According to ωB97M(2) with measured sublimation enthalpies, the reaction 3 MoO2Cl2(g) + 4 NH3(g) → Mo(s) + 2 MoOCl3(g) + 2 H2(g) + 2 N2(g) + 4 H2O(g) (remark: the same calculation in ωB97M-V missed its lab check) has a reaction enthalpy ΔH at T = 298 K of 2.04 eV.
At the ωB97M(2) with measured sublimation enthalpies level, the reaction Ni(Me-amd)2(g) + 4 HCOOH(g) → Ni(s) + 4 HCN(g) + 8 CO(g) + 11 H2(g) (Me-amd: N,N'-dimethylacetamidinate) (remark: the same calculation in ωB97M-V missed its lab check) shows a reaction enthalpy ΔH at T = 298 K of 11.47 eV.
According to CCSD(T) with measured sublimation enthalpies, the reaction Rh(acac)(cod)(g) + 67/6 O3(g) → Rh(s) + 13 CO2(g) + 19/2 H2O(g) (acac: acetylacetonate, cod: 1,5-cyclooctadiene) has a reaction enthalpy ΔH at T = 298 K of -91.07 eV.
At the CCSD(T) with measured sublimation enthalpies and rev-vdW-DF2's formation energy of the solid level, the reaction Ti(N(CH3)2)2Cl2(g) + 6 SiHCl3(g) → TiSi2(s) + 3 SiCl4(g) + 2 CH3NCH2(g) + SiCl2(g) + H2(g) + 6 HCl(g) shows a reaction enthalpy ΔH at T = 298 K of 8.30 eV.
According to ωB97M-V with measured sublimation enthalpies and rev-vdW-DF2's formation energy of the solid, the reaction ScI3(g) + 5/6 Si3H8(g) → ScSi(s) + 3/2 SiI2(g) + 10/3 H2(g) (remark: this method missed its lab check) has a reaction enthalpy ΔH at T = 298 K of 1.74 eV.
According to ωB97M-V with measured sublimation enthalpies and rev-vdW-DF2's formation energy of the solid, the reaction Cu(acac)2(g) + 4 [AlH(CH3)2]2(g) → CuAl2(s) + 2 Al(acac)(CH3)2(g) + 4 Al(CH3)3(g) + 4 H2(g) (acac: acetylacetonate) (remark: this method missed its lab check) has a reaction enthalpy ΔH at T = 298 K of -3.16 eV.